First-principles data

Formula & Symmetry & Case & Theory & Volume per atom [Å³ per atom] \\
\hline
Sn5S2SeTe2 & C2/m & - & MACE-MPA-0 (machine-learned potential) & 28.6 \\
orthorhombic TiAu5 & Cmmm, no. 65 & at p = 20 GPa & CHGNet 0.3.0 (machine-learned potential) & 15.9 \\